First-principles data

| Crystal | Space group | System | Theory | Remark | Result | lab value |
|---|---|---|---|---|---|---|
| hexagonal Al3Ir | P63/mmc, no. 194 | isolated [2-1-10] wire in vacuum, 0.43 nm in diameter,, 4 atoms per repeat, as Al3Ir, 300 K, current along the wire | RPBE on rescaled r2SCAN geometries | not checked against measurements; run without spin, though it may be magnetic | ballistic conductance for a Fermi level shift of -0.2 eV 1.01 G₀; ballistic conductance for a Fermi level shift of -0.1 eV 1.11 G₀; ballistic conductance for a Fermi level shift of +0.1 eV 1.96 G₀; ballistic conductance for a Fermi level shift of +0.2 eV 1.88 G₀ | - |
| tetragonal SrTiO3 | - | Cr incorporated on the Ti sublattice, charge +1, spin 1/2, about C1 symmetry, nucleus: O with 1 Ti at 1.83 Å, 1 Cr at 2.11 Å and 4 Sr at 2.70 to 2.77 Å, 2.11 Å from the atom with the most spin | r2SCAN on HSE06 geometries | some of the distortion may be the host's own; in a test radical the isotropic part was over 25% off the all-electron value | isotropic part of the ¹⁷O hyperfine tensor -2.88 MHz; A_dip(¹⁷O) (A∥ = A_iso + 2A_dip) -1.58 MHz | - |
| amorphous In-Ga-Zn oxide (In:Ga:Zn = 1:1:2) | - | O atom (of those within 4 Å) whose 1s level changes most at an O vacancy (charge 0) | r2SCAN with half a core hole | such values missed their lab check; a learned potential made the glass; some sites may ionize in a larger cell; some sites aren't minima in HSE06; some sites include a lasting rearrangement of the glass | mean O K-edge absorption onset over 32 sites (cross-section threshold 0.25 Mb, 1 eV broadening, calibrated to the measured ZnO peak) 531.78 eV; lowest O K-edge XAS onset energy among 32 sites (at a cross section of 0.25 Mb, broadened by 1 eV, aligned to the experimental ZnO peak) 530.56 eV; upper end of the range of oxygen K-edge onsets across 32 sites (defined at 0.25 Mb, 1 eV spectral broadening, energy axis calibrated with the measured ZnO peak) 532.74 eV; standard deviation (1σ) of the O K-edge absorption onset over 32 sites 0.52 eV; average O K-edge XAS onset for the 4 atoms with 2 Ga and 1 Zn nearest neighbors (σ_abs = 0.25 Mb, 1 eV broadening, calibrated against the measured peak of ZnO) 532.30 eV; average O K-edge XAS onset for the 3 atoms with 1 Ga and 3 Zn nearest neighbors (σ_abs = 0.25 Mb, 1 eV broadening, calibrated against the measured peak of ZnO) 532.27 eV | - |
| hexagonal Os | P63/mmc, no. 194 | (0001) face, 17.3 Å slab, relaxed in the 1×1 cell, cut between atomic planes 2.16 Å apart | DFT (r2SCAN) | - | work function Φ 5.35 eV | work function 5.59 eV (single crystal, (0001) face) |